Simulation summary

When fcc Cu(311) with a flat, clean surface (primitive surface cell) is calculated with r²SCAN (remark: not checked against measurements), the fraction of electron reflection that is interband is 0.00.
We ran r²SCAN on Ru2Al3(001)-Al (Os2Al3 prototype), flat clean surface (cut leaving the top layer 1.51 Å over a (Ru) layer, smallest surface repeat unit) (remark: not checked against measurements) and found that its fraction of electron reflection that is interband is 0.00.
We ran r²SCAN on Al-terminated L12 Al3Sc(210) with a flat, clean surface (single primitive cell in the surface plane, no lateral supercell) (remark: not checked against measurements) and found that its fraction of electron reflection that is interband is 0.25.
When Si-terminated C40 VSi2(10-11) with a flat, clean surface (cut with its top layer 0.60 Å above the next (Si) layer, primitive surface cell) is calculated with r²SCAN (remark: not checked against measurements), the fraction of electron reflection that is interband is 0.18.